Computed values

MgNiTi (P4/nmm), (100) surface plane, 6.0 Å film | PBEsol | surface energy: 1.76 J/m2
MgZr2 (C2/m) | LDA | density of states within about 0.2 eV of the Fermi level: 0.741 states/eV per atom | mean Fermi velocity: 3.657 10⁵ m/s